Simulation summary

hydroxylated monoclinic ZrO2(-111), with 4.5 bridging OH per nm², surface Zr atom (bonded to 6 O, and to S of the adsorbate; 1.6 Å below the adsorbate-free surface's top heavy atom) beside intact adsorbed HexSH, coverage 0.75 per nm² by r²SCAN+rVV10 (remark: at best metastable, as a reacted form is lower) => smallest bond length d(Zr–O) 2.03 angstrom, d_max(Zr–O) 2.32 angstrom, bond length between surface Zr and adsorbate S 2.91 angstrom